- hexagonal Nb4WC2N3 in P-6m2, No. 187, substitutional molybdenum on the tungsten site, 1 of 4 replaced: PET-MAD-S 1.6 (machine-learned potential) ΔE_sub -0.15 eV
- BaPtAl2 in Cmcm, (001) surface, 7.3 Å film: rev-vdW-DF2 (remark: doubtful) density of states within about 0.2 eV of the Fermi energy 0.732 states/eV per atom
- tetragonal cesium platinum hydride (Cs3PtH5) in P4/mbm, No. 127, substitutional potassium on the cesium site (14-fold site), 1 of 12 replaced: SCAN+rVV10 calculated maximum bandgap in the neighbourhood of the Fermi energy 2.288 eV, calculated energy gap between occupied and unoccupied states 2.288 eV
- GeSi2C2Sn in P63mc, Sb substituting for Sn, 1 in 8: DFT (r2SCAN) length of lattice vector a 3.506 Å, cell parameter along the c axis 17.63 Å, mean dopant-site bond length (CN = 4) 2.170 Å, relative variation of the volume per atom 0.396 %
- monoclinic vanadium tantalum oxide (VTaO4) in P21/c, No. 14: PET-OMat-S (machine-learned potential) Hill shear modulus 98.22 GPa, Hill Young's modulus E_H 254.0 GPa, isotropic Poisson ratio (VRH) 0.293, longitudinal sound velocity v_l (polycrystalline) 6.886 km s⁻¹, isotropic aggregate V_S 3.727 km s⁻¹, θ_D from the mean sound velocity 547.3 K
- orthorhombic scandium copper selenide (Sc2CuSe) in Cmcm, No. 63: DFT (PBEsol) bulk modulus K 91 GPa
- trigonal lanthanum gold aluminum silicide (La3AuAl3Si2) in P31m, No. 157, neutral antisite aluminum on the silicon sublattice, calculated in a cell of 27 atoms: DFT (r2SCAN) mean radial displacement of the defect's first coordination shell (positive outward) 0.027 Å, maximum host-atom displacement 0.178 Å
- HfTiNi2Cu2Ga2 in P-4m2, neutral Ti vacancy, 32-atom cell, from the pure elements: SG4 (remark: doubtful: it includes the strain energy of another functional's geometry) defect formation enthalpy ΔH_f 0.54 eV